1. rhombohedral AlLaFe₂O₆ in No. 146: r2SCAN0 calculated smallest direct gap 4.905 eV, largest spin moment on one atom 4.185 μB
2. orthorhombic SnGeTi₂O₈ in No. 47: HSE06 calculated smallest direct gap 3.055 eV
3. monoclinic Sc₂AlGa₃N₆ in No. 10, on the lattice of Sc2AlIn3N6: HSE06 (remark: doubtful: a control may not isolate what it is meant to, or may not be quite as described) calculated smallest direct gap 1.675 eV
4. trigonal Cd₆SeSTe₄ in No. 143: LDA calculated smallest direct gap 0.314 eV